Computed values

With r2SCAN, we obtain for CaPtAl11 (space group C2/m, No. 12) a theoretical electronic band gap Eg with SOC included of 0.00 eV. With r2SCAN+U, we obtain for TlAgPuCl5 (space group C2/c, No. 15) a Bader partial charge averaged over Tl sites of 0.79 e, a Bader partial charge averaged over Ag sites of 0.61 e, a Bader partial charge averaged over Pu sites of 2.07 e and a Bader partial charge averaged over Cl sites of -0.69 e. With r2SCAN+rVV10, we obtain for B2O3 (boron trioxide) (space group R-3c, No. 167) a first-neighbor distance r(B–O) of 1.37 Å. Calculations on Zr5AgIn3 (space group P6_3/mcm, No. 193) with r2SCAN yield a bare conduction-electron plasma energy Ep of 2.84 eV, a minimum Drude plasma frequency over polarization directions of 2.10 eV, a first (lowest) plasmon energy of 14.71 eV, a plasmonic quality factor −ε1/ε2 at 633 nm of 0.13, a percentage of solar radiation absorbed by an opaque slab of 46 % and a luminous transmittance of a 10 nm thick film of 32 %. Calculations on Ba2CuAu3Sb4 (space group P-4m2) with r2SCAN+rVV10 yield a modulus of the copper nuclear quadrupole coupling e²Qq/h of 3.71 MHz and a highest nuclear quadrupole resonance frequency of copper of 1.85 MHz. Calculations on KCuThSe3 (space group Cmcm, No. 63) with r2SCAN+rVV10 yield a theoretical energy gap of 1.90 eV. Calculations on K3NaSe4 (space group Immm, No. 71) with r2SCAN+SOC yield a bandgap (r2SCAN, SOC included) of 0.64 eV. With r2SCAN, we obtain for Zr6MoIr5 (space group Cmmm, No. 65) a mean imaginary part of the interband dielectric function from 800 to 2500 nm of 34. Calculations on Ba3SrSn2O6 (space group P-3m1, No. 164) with r2SCAN shifted to the HSE06 gap yield a n∞ of 2.09, an optical permittivity ε_opt of 4.38, an optical constant n at 589 nm of 2.22, a static electronic birefringence of 0.064, a birefringence Δn at 589 nm of 0.145 and an Abbe number (νd) of 9.5. Calculations on Bi2FeInO6 (space group R3, No. 146) with HSE06 yield a max. abs. magnetic moment per Fe atom (within atomic spheres) of 4.00 Bohr magnetons and a max. abs. magnetic moment per O atom (within atomic spheres) of 0.12 Bohr magnetons. With r2SCAN, we obtain for NiPd4AlAs (space group P4/mmm, No. 123) a colour parameter L* of 83, a CIELAB a* of -1, a CIELAB b* (+ yellow, − blue) of 7 and a C* (CIELAB color) of 8. With r2SCAN, we obtain for Sr2Ga5Sn (space group Cmcm, No. 63) a colour parameter L* of 80, a CIELAB a* of -1, a CIELAB b* (+ yellow, − blue) of -3 and a C* (CIELAB color) of 3. With r2SCAN shifted to the HSE06 gap, we obtain for cubic lithium bismuthide (space group Fm-3m, No. 225) a coefficient of direct absorption for 589 nm light of 5.4 per μm and an ideal solar cell efficiency for a 0.5 μm thick absorber with direct absorption only of 11.1 %. With r2SCAN, we obtain for Nb4CoAs (space group P4/mcc, No. 124) an ε2 at 0.5 eV excluding the intraband (Drude) term of 82, an ε2 at 0.75 eV excluding the intraband (Drude) term of 50, an ε2 at 1 eV excluding the intraband (Drude) term of 45, an ε2 at 1.25 eV excluding the intraband (Drude) term of 40, an ε2 at 1.5 eV excluding the intraband (Drude) term of 38 and an ε2 at 2 eV excluding the intraband (Drude) term of 32. With r2SCAN, we obtain for YbPdZn (space group Pnma, No. 62) an ε2 at 3 eV excluding the intraband (Drude) term of 7.6 and an ε2 at 5 eV excluding the intraband (Drude) term of 3.8. Calculations on Zr2WZn (space group P4/mmm, No. 123) with r2SCAN yield a per-atom electron population of the occupied Zr(4d) states of 3.3, an occupied Zr 4d band center relative to the Fermi level of -1.71 eV, a per-atom electron population of the occupied W(5d) states of 5.1, an occupied W 5d band center relative to the Fermi level of -1.53 eV, a per-atom electron population of the occupied Zn(3d) states of 9.9 and an occupied Zn 3d band center relative to the Fermi level of -7.11 eV. Calculations on Cs2PbCu2Br6 (space group C2/m, No. 12) with r2SCAN+rVV10 yield a hole mass along an axis tilted 3° from [10−1] of 2.4 m0, a b-axis hole effective mass of 3.5 m0 and a hole eff. mass (24° from ab-plane normal) of 7.1 m0. Calculations on SrMgIn2I6 (space group R3) with r2SCAN+rVV10 yield a per-atom electron population of the occupied In(5s) states of 2.0, an occupied In 5s band center relative to the valence band maximum of -2.49 eV, a per-atom electron population of the occupied In(5p) states of 0.9, a per-atom electron population of the occupied I(5p) states of 5.5 and an occupied I 5p band center relative to the valence band maximum of -1.85 eV. Calculations on Ba4CaCu2Fe4F28 (space group C2) with r2SCAN+U yield a bulk modulus B of 44 GPa. With r2SCAN, we obtain for La5Rh4 (space group Pnma) a single-crystal elastic constant C44 of 18.2 GPa, a single-crystal elastic constant C55 of 14.8 GPa and a single-crystal elastic constant C66 of 15.2 GPa. Calculations on Na2Mg5(PO4)4 (space group P-1) with r2SCAN yield a principal component of the electric field gradient at the sodium site of -0.71 ×10²¹ V/m², an asymmetry parameter of the electric field gradient at Na of 0.84, a modulus of the sodium nuclear quadrupole coupling e²Qq/h of 1.78 MHz and a highest nuclear quadrupole resonance frequency of sodium of 0.989 MHz. With r2SCAN+U, we obtain for CaFe2(PO4)2 (space group C2/c, No. 15) a Bader partial charge averaged over Ca sites of 1.67 e, a Bader partial charge averaged over Fe sites of 1.52 e, a Bader partial charge averaged over P sites of 3.87 e and a Bader partial charge averaged over O sites of -1.56 e. With r2SCAN, we obtain for Pd12Ag3Sb (space group P4/mmm) a spin contribution to the total magnetic moment with SOC of 0.93 μB per formula unit. With r2SCAN, we obtain for Li2SnF6 (lithium hexafluorostannate) (space group P4_2/mnm, No. 136) a ratio of bulk modulus to shear modulus of 1.78, a longitudinal elastic wave velocity (vl) of 4.86 km/s, a transverse sound velocity of 2.76 km/s, an average sound speed v_avg of 3.07 km/s, a Debye temperature θD of 408 K and a minimum lattice thermal conductivity of 1.2 W/mK. With HSE06, we obtain for Bi8Ti4O21 (space group C2, No. 5) a theoretical minimum direct energy gap of 2.77 eV, a theoretical electronic band gap Eg with SOC included of 2.71 eV and a theoretical Eg^dir (with SOC) of 2.71 eV. With r2SCAN+rVV10, we obtain for Pb6As2PI3 (space group C2/m, No. 12) a density of states at the Fermi energy including spin-orbit interaction of 0.06 per eV per atom. Calculations on NiMo2Re2S8 (space group Imm2, No. 44) with HSE06 yield a theoretical energy gap of 1.59 eV. Calculations on La2MgAg4Ga3 (space group P-4m2, No. 115) with r2SCAN yield a partial DOS of La 5d states at EF per eV and La atom of 1.31, a partial DOS of La 4f states at EF per eV and La atom of 0.11, a partial DOS of Ag 4d states at EF per eV and Ag atom of 0.087, a partial DOS of Ga 4s states at EF per eV and Ga atom of 0.032 and a partial DOS of Ga 4p states at EF per eV and Ga atom of 0.85. With r2SCAN, we obtain for K4InPu3O12 (space group I4/mmm, No. 139) a volume of 15.0 Å³ per atom. Calculations on Na2Y2ZrSe6 (space group C2/m, No. 12) with r2SCAN+rVV10 yield an E above hull of 24 meV/atom, an atomization energy per atom of 4.87 eV/atom and a mass per unit volume of 4.53 g/cc. Calculations on NaCdPuCl6 (space group P-31c) with r2SCAN+U yield a first-neighbor distance r(Cd–Cl) of 2.64 Å, a first-neighbor distance r(Pu–Cl) of 2.74 Å and a first-neighbor distance r(Na–Cl) of 2.86 Å. With r2SCAN+U, we obtain for MnPtF6 (space group R-3) a magnitude of ms(Mn) with SOC of 4.20 Bohr magnetons.